Simulation summary

- Ca2HfO4 (space group Pbam), (100) surface, 5.7 Å film: DFT-LDA conduction band minimum below the vacuum level 3.43 eV
- TaSiC2 (space group P-4m2), neutral Si vacancy, 32-atom cell, from the pure elements: r²SCAN+SOC ΔEf 5.23 eV
- (001) orthorhombic ZnAg2Sc surface (space group Cmcm, no. 63), 9.2 Å thick: r²SCAN electron work function 4.21 eV
- hexagonal Rh6BaSi4 (space group P-6m2, no. 187): GGA-PBEsol DOS near EF (about ±0.4 eV) 0.365 states/eV per atom, arithmetic mean of the Voigt and Reuss shear moduli 87.78 GPa, isotropic Young's modulus in the Voigt–Reuss–Hill (VRH) scheme 228.7 GPa, C11 299.3 GPa, C12 118.1 GPa, C13 154.8 GPa
- TiAu2 (space group I4/mmm): r²SCAN lattice constant a 3.434 Å, unit-cell parameter c 8.584 Å [experiment: a = 3.43 Å]
- (10-11) hexagonal Cd2Th surface (space group P6/mmm, no. 191), 13.3 Å thick: r²SCAN+SOC (remark: doubtful) DOS near EF (about ±0.2 eV) 0.776 states/eV per atom
- monoclinic Pb2CN2Cl2 (space group C2/m, no. 12): PET-OMAD-S (machine-learned potential) E_f -0.51 eV atom⁻¹
- L12 GaFe3, Hg_Ga, 1 out of 8: r²SCAN DOS near EF (about ±0.4 eV) 0.517 states/eV per atom, spin polarisation of the electronic states near the Fermi level -49.10 %, total spin moment ms of the cell 59.34 μ_B, maximum spin magnetic moment on a single atom 2.669 μ_B